AM05 predicts that Ta2Ti2MoP5 in No. 187 has a formation enthalpy of -0.98 eV/atom.

HSE06 predicts that Li3YSc2S3Te3 in No. 157 (ε_biax = +1.6% in the (10-10) plane) has a c-axis lattice parameter of 7.001 Å, a ρ_calc of 3.723 g cm⁻³, a mean nearest-neighbour distance of 2.556 Å, a d_min(S–first shell) of 2.417 Å, a distance from S to its farthest first-shell neighbor of 2.748 Å and an ε⊥ (normal to the (10-10) plane) of -0.899 %.

PBEsol gives In4AlP5 in No. 44 (remark: doubtful) a low-frequency dielectric constant of 13.3.

r2SCAN gives TiS2 in P42/mnm a lattice parameter a of 5.865 Å, a c-axis lattice parameter of 3.423 Å, a ρ_calc of 3.158 g cm⁻³, a mean nearest-neighbour distance of 2.369 Å, a d_min(S–first shell) of 2.369 Å and a distance from S to its farthest first-shell neighbor of 2.509 Å. As measured, TiS2 (P-3m1) has a density of 3.22 g/cm³ (approximate).

HSE06 gives Ag2Ga2S3Te in No. 5 (+3% biaxial strain parallel to (001), zero out-of-plane strain) (remark: without LO-TO splitting) a maximum zone-center phonon frequency (no LO-TO splitting) of 317 1/cm.

PET-OMAD-S (machine-learned potential) predicts that Al2NP in No. 31 (ε_biax = +3% in the (001) plane) has an E(ε) − E(0) of 21.16 meV/atom and a mean in-plane stress (negative in compression) of 7.561 GPa.

optB88-vdW gives ZrTiW4Mo6 in No. 12 (using the ZrTiV4Mo6 cell parameters) a DOS near EF (about ±0.4 eV) of 0.601 states/eV per atom.

r2SCAN+rVV10 gives GeSb2Te4 in No. 160 ([11-20] axis strained by +3%, remaining dimensions unchanged) a lowest zone-center optical phonon frequency (negative if imaginary) of 31.50 1/cm.

PBEsol predicts that CsNaCdS2 in I-4m2 has a calculated smallest valence-to-conduction band gap at the same k-point of 1.666 eV.

r2SCAN+D3(BJ)-ATM gives CuIn2AsS2 in No. 119 a formation enthalpy of -0.55 eV/atom.

TM predicts that Al4BNP4 in No. 160 (remark: doubtful: it includes the strain energy of another functional's geometry) has a formation enthalpy of -0.38 eV/atom.

MACE-MPA-0 (machine-learned potential) predicts that Gd3ScO in No. 221 (ε_biax = -1.2% in the (001) plane) (remark: not the ground state) has a mean atomic volume of 23.5 Å^3/atom.